Computed values

HSE06 with spin-orbit coupling where it matters, at 300 K predicts that scheelite strontium tungstate (carriers: holes) has a HSE06 density-of-states hole mass m_dh of 3.76 m_e.

HSE06 with spin-orbit coupling where it matters, at 300 K gives Cd3 Te4 Zn1 [P-43m] a HSE06 density-of-states hole mass m_dh of 0.83 m_e.